compound & system & functional & remark & result \\
\hline
gaseous SnMe3(OSiMe3) & name: trimethyl(trimethylsiloxo)tin & binary-encounter-Bethe (BEB) theory on G0W0 levels//ωB97X-D3(BJ) & this method missed its lab check & maximum total electron-impact ionization cross section 28.6 Å² \\
gaseous SiCpMe2 & name: (cyclopentadienyl)dimethylsilicon & binary-encounter-Bethe (BEB) theory on G0W0 levels//ωB97X-D3(BJ) & this method missed its lab check & maximum total electron-impact ionization cross section 22.8 Å² \\
gaseous HfOF & name: fluorooxohafnium & binary-encounter-Bethe (BEB) theory on G0W0 levels//ωB97X-D3(BJ) & not checked against measurements & maximum total electron-impact ionization cross section 7.72 Å²; energy of the electron-impact ionisation cross-section maximum 83 eV \\
gaseous Zn(SiH3)2 & name: bis(silyl)zinc & binary-encounter-Bethe (BEB) theory on G0W0 levels//ωB97X-D3(BJ) & this method missed its lab check & maximum total electron-impact ionization cross section 12.8 Å² \\
gaseous HOI & name: hypoiodous acid & binary-encounter-Bethe (BEB) theory on G0W0 levels//ωB97X-D3(BJ) & this method missed its lab check & maximum total electron-impact ionization cross section 7.12 Å² \\
gaseous iPr-amd & name: the neutral radical of the N,N'-diisopropylacetamidinato ligand & binary-encounter-Bethe (BEB) theory on G0W0 levels//ωB97X-D3(BJ) & this method missed its lab check & maximum total electron-impact ionization cross section 26.9 Å² \\
gaseous InMe(NH2)2 & name: diamido(methyl)indium & binary-encounter-Bethe (BEB) theory on G0W0 levels//ωB97X-D3(BJ) & this method missed its lab check & maximum total electron-impact ionization cross section 13.7 Å² \\
gaseous SnMe3(OPh) & name: trimethyl(phenoxo)tin & binary-encounter-Bethe (BEB) theory on G0W0 levels//ωB97X-D3(BJ) & this method missed its lab check & maximum total electron-impact ionization cross section 29.7 Å² \\
gaseous InCl2(OtBu) & name: (tert-butoxo)dichloroindium & binary-encounter-Bethe (BEB) theory on Hartree-Fock orbitals with an ωB97M-V threshold & this method missed its lab check & maximum total electron-impact ionization cross section 20.9 Å² \\
gaseous GaMe2(SiCl3) & name: dimethyl(trichlorosilyl)gallium & binary-encounter-Bethe (BEB) theory on Hartree-Fock orbitals with an ωB97M-V threshold & this method missed its lab check & maximum total electron-impact ionization cross section 20.4 Å² \\
gaseous InMe2(SH) & name: dimethyl(sulfanyl)indium & binary-encounter-Bethe (BEB) theory on Hartree-Fock orbitals with an ωB97M-V threshold & this method missed its lab check & maximum total electron-impact ionization cross section 14.1 Å² \\
gaseous CoCl2(py) & name: dichloro(pyridine)cobalt & binary-encounter-Bethe (BEB) theory on G0W0 levels//ωB97X-D3(BJ) & not checked against measurements & maximum total electron-impact ionization cross section 22.3 Å²; energy of the electron-impact ionisation cross-section maximum 80 eV \\
gaseous Sn(OMe)2 & name: dimethoxotin & binary-encounter-Bethe (BEB) theory on Hartree-Fock orbitals with an ωB97M-V threshold & this method missed its lab check & maximum total electron-impact ionization cross section 12.4 Å² \\
gaseous NHiPr & name: isopropylaminyl radical & binary-encounter-Bethe (BEB) theory on G0W0 levels//ωB97X-D3(BJ) & this method missed its lab check & maximum total electron-impact ionization cross section 11.0 Å² \\
gaseous TeMePh & name: methyl(phenyl)tellurium & binary-encounter-Bethe (BEB) theory on Hartree-Fock orbitals with an ωB97M-V threshold & this method missed its lab check & maximum total electron-impact ionization cross section 20.7 Å² \\
gaseous SnCl2(NEtMe) & name: dichloro(ethylmethylamido)tin & binary-encounter-Bethe (BEB) theory on Hartree-Fock orbitals with an ωB97M-V threshold & this method missed its lab check & maximum total electron-impact ionization cross section 19.9 Å² \\
gaseous SiH2(OSiH3) & name: dihydrido(siloxo)silicon & binary-encounter-Bethe (BEB) theory on G0W0 levels//ωB97X-D3(BJ) & this method missed its lab check & maximum total electron-impact ionization cross section 9.84 Å² \\
gaseous PhCF3 & name: trifluoromethylbenzene & binary-encounter-Bethe (BEB) theory on G0W0 levels//ωB97X-D3(BJ) & this method missed its lab check & maximum total electron-impact ionization cross section 17.7 Å² \\
gaseous BCl2(NH3) & name: amminedichloroboron & binary-encounter-Bethe (BEB) theory on G0W0 levels//ωB97X-D3(BJ) & this method missed its lab check & maximum total electron-impact ionization cross section 12.9 Å² \\
gaseous Mo(MeCp)2 & name: bis(methylcyclopentadienyl)molybdenum & binary-encounter-Bethe (BEB) theory on G0W0 levels//ωB97X-D3(BJ) & not checked against measurements & maximum total electron-impact ionization cross section 38.6 Å²; energy of the electron-impact ionisation cross-section maximum 68 eV \\
gaseous AlCl2(NMe3) & name: dichloro(trimethylamine)aluminium & binary-encounter-Bethe (BEB) theory on Hartree-Fock orbitals with an ωB97M-V threshold & this method missed its lab check & maximum total electron-impact ionization cross section 19.2 Å² \\
gaseous BMe2(OCH2CF3) & name: dimethyl(2,2,2-trifluoroethoxy)borane & binary-encounter-Bethe (BEB) theory on Hartree-Fock orbitals with an ωB97M-V threshold & this method missed its lab check & maximum total electron-impact ionization cross section 14.6 Å² \\
gaseous TeO & name: tellurium monoxide & binary-encounter-Bethe (BEB) theory on G0W0 levels//ωB97X-D3(BJ) & this method missed its lab check & maximum total electron-impact ionization cross section 6.47 Å² \\
gaseous Ti(SH)4 & name: tetrakis(sulfanyl)titanium & binary-encounter-Bethe (BEB) theory on G0W0 levels//ωB97X-D3(BJ) & not checked against measurements & maximum total electron-impact ionization cross section 20.7 Å²; energy of the electron-impact ionisation cross-section maximum 62 eV \\
gaseous SnFI2 & name: fluorodiiodotin & binary-encounter-Bethe (BEB) theory on Hartree-Fock orbitals with an ωB97M-V threshold & this method missed its lab check & maximum total electron-impact ionization cross section 14.1 Å² \\
gaseous Mo(OEt) & name: ethoxomolybdenum & binary-encounter-Bethe (BEB) theory on G0W0 levels//ωB97X-D3(BJ) & not checked against measurements & maximum total electron-impact ionization cross section 14.9 Å²; energy of the electron-impact ionisation cross-section maximum 70 eV \\
gaseous ZrCl4(NH3) & name: amminetetrachlorozirconium & binary-encounter-Bethe (BEB) theory on G0W0 levels//ωB97X-D3(BJ) & not checked against measurements & maximum total electron-impact ionization cross section 21.2 Å²; energy of the electron-impact ionisation cross-section maximum 70 eV \\
gaseous GeMe2 & name: dimethylgermanium & binary-encounter-Bethe (BEB) theory on Hartree-Fock orbitals with an ωB97M-V threshold & this method missed its lab check; a structure keeps a stray imaginary mode & maximum total electron-impact ionization cross section 10.0 Å² \\
gaseous NFBr & name: bromofluoronitrogen & binary-encounter-Bethe (BEB) theory on G0W0 levels//ωB97X-D3(BJ) & this method missed its lab check & maximum total electron-impact ionization cross section 6.65 Å² \\
gaseous InCl2(StBu) & name: (tert-butanethiolato)dichloroindium & binary-encounter-Bethe (BEB) theory on G0W0 levels//ωB97X-D3(BJ) & this method missed its lab check & maximum total electron-impact ionization cross section 25.9 Å² \\
gaseous c-C4H2F4 & name: 3,3,4,4-tetrafluorocyclobutene & binary-encounter-Bethe (BEB) theory on G0W0 levels//ωB97X-D3(BJ) & this method missed its lab check & maximum total electron-impact ionization cross section 11.8 Å² \\
gaseous CH2Br2 & name: dibromomethane & binary-encounter-Bethe (BEB) theory on G0W0 levels//ωB97X-D3(BJ) & this method missed its lab check & maximum total electron-impact ionization cross section 11.3 Å² \\